compound & space group & system & theory & calculated band gap [eV] \\
\hline
WMo$_2$Si$_6$ & C222, #21 & (010) biaxial strain, ε = +0.75% & HSEsol & 0.44 \\